Computed values

Within r2SCANh, a neutral Sn-on-Ge antisite (next to 6 Se) in Sn3Ge3Se5Te [P1] (36-atom cell) is found to have a calculated widest gap near the Fermi level of 0.566 eV and a calculated gap between filled and empty levels of 0.566 eV.
The (100) surface of Cs2MgCl4 [I4/mmm] (10.1 Å film) was studied in HSE06 hybrid DFT, where its calculated smallest direct gap equals 5.738 eV.
Within r2SCAN meta-GGA, Au2Rh2Ge2Se5S3 [Cm] (remark: doubtful) is found to have an electron effective mass of 0.34 electron masses.
Cd4HgSe2Te3(010) [R3m] (film thickness 6.7 Å) was studied in DFT (PBEsol), where its surface energy equals 0.27 J/m².